CsRb5Au2Br4 [#12] (-0.5% equibiaxial strain in (001)) was studied in r²SCAN+D4, where its energy relative to the unstrained cell equals 0.099 meV/atom and its mean in-plane stress, positive in tension equals -0.075 GPa.
Within PET-OMat-S (machine-learned potential), Sc2MoZn5 [#107] is found to have a formation energy of -0.15 eV/atom.